Simulation summary

Sn$_2$Mn$_6$YSi$_2$Ge$_2$ (P6/mmm) / PBEsol / net magnetic moment μ: 0.89 Bohr magnetons per atom
CdCl2-type cobaltous chloride, freestanding sheet, 1 ML / LDA+U / net magnetic moment μ: 1.00 Bohr magnetons per atom